First-principles data

Formula  Space group  Case  Method  Remark  Hole mass (harmonic mean over directions) [m_e]
Li3PSe4  Pmn21  -  AM05  doubtful  1.149
tetragonal Al2IrCoBe8  #115  uniaxially strained by +0.5% along [100]  LAK  -  0.299